First-principles data

When a (100)-oriented SnGeSi surface (C2/m) (slab thickness 12.4 Å, H-passivated) is calculated with DFT (r2SCAN), the EA is 3.84 eV.
We ran DFT-LDA on the (100) surface of rutile SnO2 (P42/mnm) (11.9 Å film) and found that its EA is 6.91 eV. Measurements on SnO2 (rutile, P42/mnm) find an electron affinity of 4.5 eV (approximate, from conduction band minimum versus vacuum).